Compound & Space group & Theory & Result \\
\hline
La5PdIn4 & P4/mmm & DFT (r2SCAN) & average volume per atom 29.6 Å³ per atom \\
TlH$_{2}$I$_{4}$ & P1, #1 & r2SCAN+rVV10 & average volume per atom 36.1 Å³ per atom \\
TlErF$_{4}$ & Cmcm, #63 & r2SCAN shifted to the HSE06 gap & index of refraction along a at a wavelength of 589 nm 1.61; RI at 589 nm (along b) 1.62; index of refraction along c at a wavelength of 589 nm 1.60 \\
La2Cu2As3O & P21/m & DFT (r2SCAN) & main component V$_{zz}$ of the EFG tensor at O 1.01 ×10²¹ V/m²; EFG asymmetry parameter η at the O site 0.07; O NQCC (absolute value) 0.626 MHz; highest nuclear quadrupole resonance frequency of oxygen 0.188 MHz \\
Ag$_{2}$Cl$_{2}$F & Cc, #9 & DFT (r2SCAN) & F magnetic moment 0.07 μ_B \\
Mg$_{2}$Te$_{3}$ & C2/c, #15 & r2SCAN+rVV10 shifted to the HSE06 gap & zero-frequency electronic refractive index 3.16; optical permittivity ε$_{opt}$ 9.96; refractive index n (λ = 589 nm) 4.23; optical birefringence (λ → ∞) 0.896; birefringence at a wavelength of 589 nm 2.056; direct absorption edge (α = 1 μm⁻¹) 2.14 eV \\
SrPd2ZnGa & I-4m2 & DFT (r2SCAN) & average volume per atom 20.1 Å³ per atom \\
LaAl$_{3}$AmO$_{7}$ & P2$_{1}$, #4 & DFT (r2SCAN) & conduction-band effective mass at 27° from [10−1] 0.61 m_e; effective mass of electrons in the plane perpendicular to that direction 0.57 m_e \\
ScTa2(P2O7)3 & P21/c & DFT (r2SCAN) & 3d orbital population per Sc atom (occupied states) 1.1; mean energy of the filled scandium 3d states measured from the Fermi level -7.45 eV; 5d orbital population per Ta atom (occupied states) 2.2; mean energy of the filled tantalum 5d states measured from the Fermi level -7.32 eV; 3p orbital population per P atom (occupied states) 0.9; mean energy of the filled phosphorus 3p states measured from the Fermi level -9.20 eV \\
Cu5Zn2 & C2/c & DFT (r2SCAN) & imaginary part of the dielectric constant due to interband transitions at 3 eV 6.3; imaginary part of the dielectric constant due to interband transitions at 5 eV 6.6 \\
ZnCoGe$_{2}$O$_{6}$ & P2$_{1}$/c, #14 & r2SCAN+U & energy above the hull (EAH) 42 meV per atom; mass density 5.24 g/cm3 \\
NbMo$_{3}$Ga$_{2}$C$_{2}$ & P3m1, #156 & DFT (r2SCAN) & average volume per atom 13.5 Å³ per atom \\
YFeRuGe2 & I-4m2 & DFT (r2SCAN) & N_4d(E$_{F}$) of Y in states/(eV·Y atom) 0.46; N_3d(E$_{F}$) of Fe in states/(eV·Fe atom) 0.90; N_4d(E$_{F}$) of Ru in states/(eV·Ru atom) 0.66; N_4s(E$_{F}$) of Ge in states/(eV·Ge atom) 0.015; N_4p(E$_{F}$) of Ge in states/(eV·Ge atom) 0.13 \\
LaAu$_{2}$Zn & Pnma, #62 & DFT (r2SCAN) & average volume per atom 21.3 Å³ per atom \\
Ce$_{2}$CoGa$_{9}$Ge$_{2}$ & P4/nmm, #129 & DFT (r2SCAN) & computed energy band gap 0.00 eV \\
KGaSi & P-6m2, #187 & DFT (r2SCAN) & m$_{h}$* (ab plane) 0.25 m_e; effective hole mass along the crystallographic c axis 4.7 m_e \\